Simulation summary

Calculations on GeMoN₄Na₂ (space group I4̄) (uniaxial strain ε = -0.8% along [001]) with DFT (PBEsol) yield a static dielectric constant of 13.3. Calculations on Br₆KNaTe (space group P312) with MS2 (remark: doubtful: it includes the strain energy of another functional's geometry) yield an E_form of -1.09 eV per atom. With SevenNet-0 (machine-learned potential), we obtain for AlN₆Sc₅ (space group Pmmm) a volume of 11.0 Å³ per atom. With DFT (r2SCAN), we obtain for AgAuLi₂S₄Sn (space group I222) a frequency of the lowest Γ-point optical mode (negative values denote imaginary frequencies) of -51.53 1/cm, a direction-averaged optical dielectric constant of 5.853 and a long-wavelength index of refraction (isotropic average) of 2.419. With vdW-DF2, we obtain for IrPdMg2 (space group Fm-3m) a near-Fermi-level density of states (DOS, window half-width ≈ 0.2 eV) of 0.372 states/eV per atom, a mean magnitude of the group velocity on the Fermi surface of 7.200 10⁵ m/s, a Drude ħω_p (rms average over x, y and z) of 5.972 eV and a directionally averaged resistivity–mean free path product of 11.24 10⁻¹⁶ Ω m². With DFT-LDA, we obtain for Au₃Bi₂In (space group I4/mmm) a computed Eg of 0.00 eV. Calculations on BeAlSiP3 (space group Cc) with optPBE-vdW yield a volume of 18.3 Å³ per atom. Calculations on Cu₄LaRh₂ (space group I4/mmm) with MACE-MPA-0 (machine-learned potential) yield a bulk modulus of 116 GPa.